Simulation summary

the reaction Mo(N(CH3)2)2* → Mo(CH3NCH2)(N(CH3)2)* + H* on Mo(111) | rev-vdW-DF2 (remark: this method puts whole depositions too far uphill) | reaction energy E<sub>rxn</sub>, non-interacting separate adsorbates: -0.17 eV
polar orthorhombic ZrO<sub>2</sub> (space group Pca2_1) with 3.12% of the cations replaced by Ge and 3.12% by Ti, stress-free, Zr<sub>30</sub>GeTiO<sub>64</sub> SQS supercell, one configuration | HSE | ⟨ε^S⟩, static relative permittivity: 27.2 | static dielectric constant along the long a axis at fixed strain: 21.1 | clamped static relative permittivity along b: 29.9 | ε<sub>c</sub> at fixed strain (static, polar axis): 30.7
the gas-phase dissociative ionization e⁻ + RhOCl → RhO⁺ + Cl + 2 e⁻ | ωB97M-V//ωB97X-D3(BJ) (remark: not checked against measurements) | 0 K thermochemical threshold energy: 11.82 eV
clean Cu(100), etch step SF6(g) → 2 F (each on 2 Cu) + SF4 (on 1 Cu), where the SF4 is held only through its F, with no bond from its S to the surface (SF6 breaking its S-F bond), cell area 1.01 nm² | r²SCAN+rVV10 (remark: not checked against measurements) | adsorption energy of the unreacted molecule (negative = exothermic): -0.27 eV | reaction energy ΔE<sub>r</sub> from the isolated reactants to the product: -2.65 eV
gaseous BF3(PMe3), name: trifluoro(trimethylphosphine)boron | binary-encounter-Bethe (BEB) theory on Hartree-Fock orbitals with an ωB97M-V threshold (remark: not checked against measurements) | electron-impact TICS at 12 eV: 0.198 Å² | electron-impact TICS at 15 eV: 0.645 Å² | electron-impact TICS at 20 eV: 2.96 Å² | electron-impact TICS at 30 eV: 7.91 Å² | electron-impact TICS at 50 eV: 12.8 Å² | electron-impact TICS at 70 eV: 14.5 Å²
gas-phase PtCl2(CO) + CH3CH2I → Pt(C2H5)Cl2I(CO) oxidative addition transition state, singlet-state reaction | ωB97X-D3(BJ) | imaginary frequency ν‡ (absolute value): 271 cm^-1 | r_C–I (extra reactant–reactant bond): 4.46 Å | Mayer bond order (MBO) of the additional C–I bond linking the reactants: 0.14 | Σq_Hirshfeld (atoms of reactant 1): -0.20 e
a free-standing (001) film of 6 cation layers cut from β (C2/m) Ga2O3, indexed on a 12.2 × 3.0 × 5.8 Å cell, 2×1 cell, with 2 HCl taken up on each face per 37 Å² cell | r²SCAN+rVV10 (remark: not checked against measurements) | surface energy σ (mean of both faces, relative to the crystal and free HCl at 0 K): -0.3 J/m^2 | energy relative to the bulk β (C2/m) phase and free HCl at 0 K: -67.8 meV per cation | average adsorption energy E<sub>ads</sub> per HCl molecule, referenced to the clean slab (negative if favourable): -2.580 eV
amorphous InGaZnO<sub>4</sub> (a-InGaZnO<sub>4</sub>), Zn atom (bonded to 4 O and 1 H; to 4 O without the defect; 1.83 Å from the defect) at interstitial H (charge -1; as H on metal; nearest metals Ga at 1.6 Å, Zn at 1.8 Å, Ga at 2.9 Å, In at 3.0 Å and Ga at 3.2 Å) | LAK on r²SCAN geometries (remark: such values missed their lab check; a learned potential made the glass; usually not the lowest form at this charge; the sign means little, as η is near 1) | nuclear quadrupole coupling constant C_Q of ⁶⁷Zn: 19.5 MHz